DFT results

compound & symmetry & functional & electron band mass [m₀] \\
\hline
ordered CaSi$_{0.5}$Ge$_{0.5}$O$_{3}$ & Fm-3m & DFT (PBEsol) & 0.30 \\
Hg1 Mg1 N2 Sr1 & I4mm & HSE06 hybrid DFT & 0.57 \\